DFT results

Compound	Symmetry	Case	Functional	Remark	Result
Mg4CdCuO6	P2/m	nitrogen substituting for oxygen (N_{O}) (site 1 of 4), doped with 4.17% nitrogen	DFT (LDA)	doubtful	total spin moment per cell 5.002 μB
NiGa2O4	R3m	iron substituting for nickel (Fe_{Ni}) (4-fold site), 1 in every 4 substituted	DFT-PBE	-	total spin moment per cell 2.094 μB; largest single-site spin moment (m_max) 3.590 μB
ordered Ga1.5Al0.5NP	Cm	neutral aluminum vacancy (V_{Al}), 32-atom supercell	DFT-PBEsol	doubtful: the moment doesn't fit the electron count, so bands are partly filled on this k-mesh	total spin moment per cell 0.778 μB; largest single-site spin moment (m_max) 0.161 μB
vacancy-ordered double perovskite Rb2TiCl6	-	gallium substituting for titanium (Ga_{Ti}), 1 in every 4 substituted	WC	doubtful	total spin moment per cell 0.500 μB; largest single-site spin moment (m_max) 0.027 μB
Al3PAs2	Cm	neutral native phosphorus interstitial (P_{i}), 36-atom supercell	PBE+D3	-	total spin moment per cell 1 μB; largest single-site spin moment (m_max) 0.135 μB
ordered In0.5Al0.5P0.5As0.5	R3m	neutral arsenic vacancy (V_{As}) (next to 3 Al and 1 In), 32-atom supercell	DFT-r2SCAN	doubtful	total spin moment per cell 0.926 μB
cubic BaCl2	-	yttrium substituting for barium (Y_{Ba}), 1 in every 8 substituted	DFT-PBEsol	-	total spin moment per cell 0.926 μB; largest single-site spin moment (m_max) 0.417 μB
hexagonal GeSb4Te7	P-3m1	manganese substituting for antimony (Mn_{Sb}) (site 2 of 2), 1 in every 12 substituted	rev-vdW-DF2	doubtful: the moment doesn't fit the electron count, so bands are partly filled on this k-mesh	total spin moment per cell 4.123 μB; largest single-site spin moment (m_max) 3.864 μB
ordered Sc0.75In0.25N	Pmmm	cadmium substituting for indium (Cd_{In}), 1 in every 4 substituted	DFT-PBE	doubtful	total spin moment per cell 0.275 μB; largest single-site spin moment (m_max) 0.032 μB
Ba2ZrSnO6	P4/mmm	neutral oxygen vacancy (V_{O}) (next to 2 Zr), 30-atom supercell	PBE+rVV10L	doubtful: the moment doesn't fit the electron count, so bands are partly filled on this k-mesh	total spin moment per cell 0.543 μB; largest single-site spin moment (m_max) 0.037 μB
MgCd3Zn2Te6	P3m1	bismuth substituting for tellurium (Bi_{Te}) (site 6 of 6), 1 in every 18 substituted	DFT-PBEsol	doubtful: the moment doesn't fit the electron count, so bands are partly filled on this k-mesh	total spin moment per cell 0.556 μB; largest single-site spin moment (m_max) 0.156 μB
WMoS3Se	P3m1	neutral Mo vacancy, 24-atom cell	DFT (LDA)	doubtful: the moment doesn't fit the electron count, so bands are partly filled on this k-mesh	total spin moment per cell 0.763 μB; largest single-site spin moment (m_max) 0.073 μB
MgSiO3	C2/m	nitrogen substituting for oxygen (N_{O}) (site 3 of 3), 1 in every 18 substituted	DFT-PBEsol	-	total spin moment per cell 1 μB
2H-CrSe2	-	iodine substituting for selenium (I_{Se}), 25% I doping, +1% biaxial strain in the (0001) plane	rev-vdW-DF2	-	total spin moment per cell 1 μB; largest single-site spin moment (m_max) 1.042 μB
Ni2SbPS6	P31m	Cu substituting for Ni, 25% Cu	rev-vdW-DF2	-	total spin moment per cell 1.056 μB; largest single-site spin moment (m_max) 0.444 μB
ordered Sn0.2Si0.8C	P3m1	neutral fluorine in an interstitial position (F_{i}), 30-atom supercell	PBEsol+D3(BJ)	doubtful	total spin moment per cell 0.116 μB; largest single-site spin moment (m_max) 0.012 μB
YScTa2O8	P2	neutral Ta vacancy (site 2 of 2), 24-atom cell	DFT (LDA)	-	total spin moment per cell 4.999 μB; largest single-site spin moment (m_max) 0.931 μB
ordered K0.5Na0.5BrF4	I422	neutral native bromine interstitial (Br_{i}), 24-atom supercell	revPBE+D3(BJ)	-	total spin moment per cell 1 μB; largest single-site spin moment (m_max) 0.431 μB
rhombohedral Sb2Se3	-	neutral selenium vacancy (V_{Se}) (6-fold site), 35-atom supercell	PBE+D3(BJ)	doubtful	total spin moment per cell 0.219 μB; largest single-site spin moment (m_max) 0.007 μB
Ga4PAs3	I-42m	neutral P vacancy, 32-atom cell	DFT-PBE	doubtful	total spin moment per cell 0.001 μB; largest single-site spin moment (m_max) 0.000 μB
InGa4AlN6	P3m1	neutral gallium vacancy (V_{Ga}) (site 1 of 4), 36-atom supercell	DFT-PBE	-	total spin moment per cell 2.999 μB; largest single-site spin moment (m_max) 0.480 μB
Ga2CS	P3m1	neutral gallium vacancy (V_{Ga}) (4-fold site), +2% biaxial epitaxial strain on (0001) (ordered-phase indexing), 36-atom simulation cell	HSE06+D3(BJ)	doubtful	total spin moment per cell 3 μB
ordered Sc0.25In0.25Al0.5N	I-4	lead substituting for indium (Pb_{In}), 1 in every 4 substituted	DFT-PBE	doubtful	total spin moment per cell 0.371 μB; largest single-site spin moment (m_max) 0.055 μB
ordered Mg0.5Zn0.5O	Pmn21	nickel substituting for zinc (Ni_{Zn}), 1 in every 8 substituted	DFT-PBE	-	total spin moment per cell 1.999 μB; largest single-site spin moment (m_max) 1.563 μB